First-principles data

Calculations on Al5Zn (P63/mmc, no. 194) (wavelength: 633, thickness: 10) with DFT (PBEsol) yield a yellowness (b*) of 1, a CIE 1976 a,b chroma of 1, a planar-surface α_s of 7 %, a daylight transmittance at a film thickness of 10 nm of 10 %, a width of the spectral range with hyperbolic behavior of 0.00 eV and an absolute reflectance anisotropy between polarizations at 633 nm of 1 points.

Calculations on In8GeO8 (Fm-3m) (wavelength: 633, thickness: 10) with DFT (PBEsol) yield a yellowness (b*) of -15, a CIE 1976 a,b chroma of 28, a planar-surface α_s of 67 %, a daylight transmittance at a film thickness of 10 nm of 64 %, a width of the spectral range with hyperbolic behavior of 0.00 eV and an absolute reflectance anisotropy between polarizations at 633 nm of 0 points.

Calculations on Sn2GaGe2 (I-4, no. 82) (wavelength: 633, thickness: 10) with r²SCAN+rVV10 yield a yellowness (b*) of -5, a CIE 1976 a,b chroma of 6, a planar-surface α_s of 56 %, a daylight transmittance at a film thickness of 10 nm of 45 %, a width of the spectral range with hyperbolic behavior of 0.00 eV and an absolute reflectance anisotropy between polarizations at 633 nm of 1 points.

Calculations on Pt2NiTi (P4/mmm, no. 123) (wavelength: 633, thickness: 10) with r2SCAN meta-GGA yield a yellowness (b*) of -4, a CIE 1976 a,b chroma of 4, a planar-surface α_s of 38 %, a daylight transmittance at a film thickness of 10 nm of 8 %, a width of the spectral range with hyperbolic behavior of 0.00 eV and an absolute reflectance anisotropy between polarizations at 633 nm of 1 points.

Calculations on NbTeS4 (P-1, no. 2) (wavelength: 633, thickness: 10) with r2SCAN meta-GGA yield a yellowness (b*) of 2, a CIE 1976 a,b chroma of 7, a planar-surface α_s of 62 %, a daylight transmittance at a film thickness of 10 nm of 71 %, a width of the spectral range with hyperbolic behavior of 1.07 eV and an absolute reflectance anisotropy between polarizations at 633 nm of 33 points.

With DFT (PBEsol), we obtain for Ho5In3Al (P63/mcm) (wavelength: 633, thickness: 10) a yellowness (b*) of 12, a CIE 1976 a,b chroma of 13, a planar-surface α_s of 41 %, a daylight transmittance at a film thickness of 10 nm of 39 %, a width of the spectral range with hyperbolic behavior of 0.00 eV and an absolute reflectance anisotropy between polarizations at 633 nm of 12 points.

With r2SCAN meta-GGA, we obtain for Ta2Zn3Se3 (Pmc21, no. 26) (wavelength: 555, thickness: 200) a yellowness (b*) of 1, a CIE 1976 a,b chroma of 1, a planar-surface α_s of 64 %, a daylight transmittance at a film thickness of 200 nm of 0.00 %, a width of the spectral range with hyperbolic behavior of 0.00 eV and an absolute reflectance anisotropy between polarizations at 555 nm of 0 points.

Calculations on Be2Ta4C5 (P-3m1, no. 164) (wavelength: 633, thickness: 10) with r2SCAN meta-GGA yield a yellowness (b*) of 33, a CIE 1976 a,b chroma of 33, a planar-surface α_s of 39 %, a daylight transmittance at a film thickness of 10 nm of 39 %, a width of the spectral range with hyperbolic behavior of 0.00 eV and an absolute reflectance anisotropy between polarizations at 633 nm of 5 points.

Calculations on palladium silicide (P-62m, no. 189) (wavelength: 633, thickness: 10) with r2SCAN meta-GGA yield a yellowness (b*) of -5, a CIE 1976 a,b chroma of 5, a planar-surface α_s of 46 %, a daylight transmittance at a film thickness of 10 nm of 21 %, a width of the spectral range with hyperbolic behavior of 0.00 eV and an absolute reflectance anisotropy between polarizations at 633 nm of 7 points.

Calculations on Co3GeSi5 (P3m1) (wavelength: 555, thickness: 10) with DFT (PBEsol) yield a yellowness (b*) of -13, a CIE 1976 a,b chroma of 13, a planar-surface α_s of 44 %, a daylight transmittance at a film thickness of 10 nm of 43 %, a width of the spectral range with hyperbolic behavior of 0.00 eV and an absolute reflectance anisotropy between polarizations at 555 nm of 0 points.

With r2SCAN meta-GGA, we obtain for Hg3Ba5 (P63/mcm, no. 193) (wavelength: 555, thickness: 10) a yellowness (b*) of 14, a CIE 1976 a,b chroma of 14, a planar-surface α_s of 42 %, a daylight transmittance at a film thickness of 10 nm of 48 %, a width of the spectral range with hyperbolic behavior of 0.00 eV and an absolute reflectance anisotropy between polarizations at 555 nm of 8 points.